## Au3In in Pm-3m
r2SCAN results
closest Au–Au contact distance: 2.96 angstrom
nearest-neighbour bond length d(Au–In): 2.96 angstrom

## La2Ni3RuAs4 in P-4m2
r2SCAN results
nearest-neighbour bond length d(Ni–As): 2.39 angstrom
nearest-neighbour bond length d(Ru–As): 2.49 angstrom
nearest-neighbour bond length d(La–As): 3.18 angstrom